Simulation summary

ScMg₃B₈ [P6/mmm]; DFT-r2SCAN; rigidity modulus: 137 GPa; Young's modulus: 321 GPa
KZnGa₃P₄ [R3m]; DFT-r2SCAN; rigidity modulus: 41 GPa; Young's modulus: 100 GPa
NiPt3P8 [R-3]; DFT-r2SCAN; V/N: 15.2 A^3/atom
Na₃NdAs [P4/nmm]; DFT-r2SCAN; r2SCAN square-wire resistivity ρ (w = 8 nm, T = 300 K): 40.8 micro-ohm cm
WMo2Tc3Al [P4/mmm]; DFT-PBEsol; density: 11.29 g/cc; energy relative to competing phases: 35 meV per atom; total DOS at the Fermi energy: 0.50 per eV per atom
MgZn₂NF₃ (112) [P4/mmm]; DFT-r2SCAN; surface energy per unit area: 0.64 J/m^2
MgPdSn [R3̄m]; DFT-r2SCAN; V/N: 20.5 A^3/atom
full-Heusler Ru₂TaGa (331); DFT-r2SCAN; surface energy per unit area: 2.97 J/m^2
SrSe₃ [Pca2₁]; r²SCAN+rVV10; lattice contribution to the thermal conductivity along a at room temperature (Boltzmann transport, r2SCAN functional): 0.58 W/(m·K); b-axis lattice thermal conductivity at room temperature from the Boltzmann transport equation with r2SCAN: 0.59 W/(m·K); c-axis lattice thermal conductivity at room temperature from the Boltzmann transport equation with r2SCAN: 0.57 W/(m·K); cutoff MFP giving half of the total lattice thermal conductivity at room temperature by the BTE with the r2SCAN meta-GGA: 14.6 nm; average LTC at room temperature excluding isotope scattering, from r2SCAN Boltzmann transport calculations: 0.58 W/(m·K); four-phonon (4ph) share of scattering among the phonons responsible for heat transport at room temperature from the Peierls–Boltzmann equation in r2SCAN: 7.6 %
phenakite-type Be₂GeO₄, temperature: 300, mass of: Be, mass: 45.0; Boltzmann equation in r²SCAN, with Be's mass set to 45; off-diagonal share of the phonon thermal conductivity at room temperature from r2SCAN Boltzmann transport with one atomic species assigned a different mass: 3.01 %; relative weight of four-phonon processes in the scattering of heat-conducting phonons at room temperature after changing the mass of one atomic species (r2SCAN Boltzmann transport): 2.9 %; mean free path above which phonons carry half of the heat at room temperature (Boltzmann transport equation, r²SCAN, altered mass for one element): 160.5 nm; r2SCAN phonon thermal conductivity in the a direction at room temperature from Boltzmann transport theory with one element's mass artificially altered: 21.77 W/(m·K); phonon thermal conductivity along the b axis at room temperature from r²SCAN Boltzmann transport calculations with the mass of one atomic species modified: 21.77 W/(m·K); c-axis lattice thermal conductivity at room temperature from the Boltzmann transport equation in r2SCAN with the atomic mass of one element altered: 37.00 W/(m·K)
CsMoBr4 [P2/m]; DFT-HSE06; theoretical electronic band gap: 2.52 eV
3R-copper aluminum oxide, temperature: 300; DFT-HSE06; largest principal value of the lattice thermal conductivity tensor at room temperature (HSE06, phonon BTE): 76.04 W/(m·K); average isotopically pure lattice thermal conductivity at room temperature (BTE, HSE06): 61.81 W/(m·K); four-phonon scattering rate normalized to the total rate for heat-carrying phonons at room temperature (BTE at the HSE06 level): 9.2 %; HSE06 BTE mean free path Λ_50 at 50% thermal conductivity accumulation at room temperature: 89.5 nm; phonon thermal conductivity along a at room temperature from the BTE with HSE06 force constants: 53.08 W/(m·K); lattice thermal conductivity κ_b at room temperature from HSE06 BTE calculations: 53.08 W/(m·K) [experiment: thermal conductivity = 3.5 W/(m K) (delafossite, 298 K, bulk material)]
TlAl₃As₄ [Pmn2₁]; r²SCAN+rVV10; magnetic moment: 0.00 μB/atom
BiPtO [P4/nmm], (101) surface; DFT-r2SCAN; work function Φ: 4.41 eV
Rb₂SnTe₄ (100) [P2₁/m]; r²SCAN+rVV10 (remark: perhaps lowered by a distortion); surface energy per unit area: 0.15 J/m^2
LaInS2 [R-3m]; r²SCAN+rVV10; heat of formation: -1.62 eV atom⁻¹